PBEsol run on Ag1 Sn3 Zr5 [P63/mcm, hexagonal], neutral Zr vacancy (V_Zr) (14-fold site), 36-atom cell finished: density of states within about 0.4 eV of the Fermi level = 0.765 states/eV per atom
r2SCAN+SOC run on Al1 N1 Sc2 [P63/mmc, hexagonal], Zn-for-Al substitution (Zn_Al), 1 in 8 finished: density of states within about 0.4 eV of the Fermi level = 0.530 states/eV per atom
sX-LDA run on In2 Se3 Zr1 [P21/m, monoclinic], nanosheet, 1 layer finished: theoretical smallest direct gap = 0.624 eV
PBEsol run on orthorhombic InS [Pnnm], Pb substituting for S, 1 in 16 finished: substitution energy = 3.0 eV
PET-MAD-S 1.6 (machine-learned potential) run on Bi1 Ga1 Zn1 [F-43m, cubic], neutral H in an interstitial position (H_i), 24-atom cell, from the pure elements finished: formation energy = 0.5 eV
PBEsol run on Ag1 Ca1 La1 Se3 [Cmcm, orthorhombic], neutral antisite Ag on the La sublattice (Ag_La), 36-atom cell, from the pure elements (remark: doubtful: the cell's symmetry or starting geometry may have kept it from a lower structure) finished: formation energy = 6.4 eV
r2SCAN run on Mo4 S8 Se2 Ti1 [Cm, monoclinic], nanosheet, 2 layers finished: density of states within about 0.2 eV of the Fermi level = 0.294 states/eV per atom
r2SCAN run on Ag1 Ga6 [P4/mmm, tetragonal], neutral Ga vacancy (V_Ga) (8-fold site), 28-atom cell finished: mean outward shift of the defect site's first shell of neighbours = -0.168 Å, largest shift of a host atom = 0.172 Å